First-principles data

r2SCAN meta-GGA run on CaRuO3 (Pnma) finished: elongation of the equilibrium crystal shape = 1.01, equilibrium crystal shape (ECS) flatness = 1.02, weighted surface energy of the Wulff shape = 1.444 J/m^2, formation energy E_f of 5 nm NPs = -1.947 eV atom⁻¹, degree of sphericity of the equilibrium crystal habit = 0.96
r2SCAN+rVV10 run on tetragonal BaCa2Ti2O7 (barium calcium titanium oxide) (I4/mmm) finished: elongation of the equilibrium crystal shape = 1.01, equilibrium crystal shape (ECS) flatness = 1, dominant facet family's share of the equilibrium crystal shape (ECS) area = 29 %, weighted surface energy of the Wulff shape = 1.27 J/m^2, formation energy E_f of 5 nm NPs = -3.321 eV atom⁻¹, degree of sphericity of the equilibrium crystal habit = 0.92
r2SCAN meta-GGA run on orthorhombic Pd7Se4 (palladium selenide) (P21212) (remark: with most of the surface rearranged) finished: elongation of the equilibrium crystal shape = 1.08, equilibrium crystal shape (ECS) flatness = 1.1, dominant facet family's share of the equilibrium crystal shape (ECS) area = 38 %, weighted surface energy of the Wulff shape = 0.80 J/m^2, formation energy E_f of 5 nm NPs = -0.189 eV atom⁻¹, degree of sphericity of the equilibrium crystal habit = 0.94
r2SCAN meta-GGA run on trigonal Fe2Co3Ga intermetallic (P-3m1) finished: elongation of the equilibrium crystal shape = 1, equilibrium crystal shape (ECS) flatness = 1.01, weighted surface energy of the Wulff shape = 2.51 J/m^2, formation energy E_f of 5 nm NPs = -0.026 eV atom⁻¹, degree of sphericity of the equilibrium crystal habit = 0.96
r2SCAN meta-GGA run on monoclinic Hf2TaC2 (hafnium tantalum carbide) (C2/c) finished: elongation of the equilibrium crystal shape = 1.05, equilibrium crystal shape (ECS) flatness = 1.01, dominant facet family's share of the equilibrium crystal shape (ECS) area = 60.7 %, weighted surface energy of the Wulff shape = 2.18 J/m^2, formation energy E_f of 5 nm NPs = -0.547 eV atom⁻¹, degree of sphericity of the equilibrium crystal habit = 0.84
r2SCAN+rVV10 run on BiSc3Te2 (Immm) finished: elongation of the equilibrium crystal shape = 1.02, equilibrium crystal shape (ECS) flatness = 1, weighted surface energy of the Wulff shape = 0.545 J/m^2, formation energy E_f of 5 nm NPs = -1.027 eV atom⁻¹, degree of sphericity of the equilibrium crystal habit = 0.81
r2SCAN+rVV10 run on monoclinic Zr2Ta3Ge4 (zirconium tantalum germanide) (P21/c) finished: elongation of the equilibrium crystal shape = 1.02, equilibrium crystal shape (ECS) flatness = 1.056, dominant facet family's share of the equilibrium crystal shape (ECS) area = 17 %, weighted surface energy of the Wulff shape = 2.14 J/m^2, formation energy E_f of 5 nm NPs = -0.416 eV atom⁻¹, degree of sphericity of the equilibrium crystal habit = 0.96
r2SCAN meta-GGA run on Gd2Re3Os (P63/mmc) finished: elongation of the equilibrium crystal shape = 1.05, equilibrium crystal shape (ECS) flatness = 1, dominant facet family's share of the equilibrium crystal shape (ECS) area = 41 %, weighted surface energy of the Wulff shape = 2.111 J/m^2, formation energy E_f of 5 nm NPs = 0.134 eV atom⁻¹, degree of sphericity of the equilibrium crystal habit = 0.96